With ωB97M-V/SMD//B3LYP-D4, we obtain for the second transition state in the aqueous oxidation of the Si-H bond of Si(OSiH3)3-H (a cluster model of silicon's native oxide) by H2SO5 (3 further explicit waters, etchant at 1 mol/L, its parts already together, multistep oxidation; at this point: H-O forms, Si-H breaks, O-O breaks and 2 H transfers) a Si-H Wiberg bond order (bond to the leaving group) of 0.60, an intrinsic atomic orbital charge on the central Si of 1.66 e and an intrinsic atomic orbital charge on the leaving H of -0.20 e.
With ωB97M-V/SMD//B3LYP-D4, we obtain for the second transition state in the aqueous oxidation of the Si-H bond of Si(SiH3)(OH)2-H (a cluster model of silicon) by peracetic acid with HF (3 further explicit waters, etchant at 1 mol/L, its parts already together, multistep oxidation; at this point: H-O forms, Si-H breaks, O-O breaks and 4 H transfers) a Si-H Wiberg bond order (bond to the leaving group) of 0.57, an intrinsic atomic orbital charge on the central Si of 1.30 e and an intrinsic atomic orbital charge on the leaving H of -0.18 e.